Computed values

In experiments on Al2Np (Fd-3m), the density is 8.189 g/cm³ (X-ray density). We ran DFT (r2SCAN) on Al2Np (#227) and found that its density is 7.97 g/cc, its E_hull (compound itself excluded from the hull) is -95 meV atom⁻¹, its energy of cohesion is 4.29 eV/atom and its total DOS at the Fermi energy is 0.56 per eV per atom.

Experiment gives Pb (Fm-3m) a density of 11340 kg/m³ (sheet) and a cohesive energy of 2.04 eV per atom (sublimation energy). When face-centered cubic elemental lead is calculated with DFT (r2SCAN), the density is 11.04 g/cc, the E_hull (compound itself excluded from the hull) is -2 meV atom⁻¹, the energy of cohesion is 2.82 eV/atom and the total DOS at the Fermi energy is 0.49 per eV per atom.

Experiment gives ZnS (phase not stated) a density of 4.09 g/cm³ (298 K, CVD) and a cohesive energy of 145 kcal/mol (thermochemical cycle). We ran DFT (r2SCAN) on ZnS (Pnma) and found that its density is 3.81 g/cc, its E_hull (compound itself excluded from the hull) is 117 meV atom⁻¹ and its energy of cohesion is 3.08 eV/atom.

We ran r2SCAN+rVV10 on Ag3ICl2 (#63) and found that its density is 6.15 g/cc, its E_hull (compound itself excluded from the hull) is 15 meV atom⁻¹ and its energy of cohesion is 2.79 eV/atom.

We ran r2SCAN+rVV10 on disodium hexachlorostannate (#162) and found that its density is 2.84 g/cc, its E_hull (compound itself excluded from the hull) is 52 meV atom⁻¹ and its energy of cohesion is 3.12 eV/atom.

Experimentally, CsPbBr3 (orthorhombic, Pnma) has a density of 4.86 g/cm³. When caesium lead bromide (#127) is calculated with r2SCAN+rVV10, the density is 4.87 g/cc, the E_hull (compound itself excluded from the hull) is 19 meV atom⁻¹ and the energy of cohesion is 3.14 eV/atom.

When TlGeIO6 (#149) is calculated with DFT (r2SCAN), the density is 5.93 g/cc, the E_hull (compound itself excluded from the hull) is 55 meV atom⁻¹ and the energy of cohesion is 3.58 eV/atom.

When molybdenum dinitride (#122) is calculated with r2SCAN+rVV10, the density is 2.87 g/cc and the energy of cohesion is 5.27 eV/atom.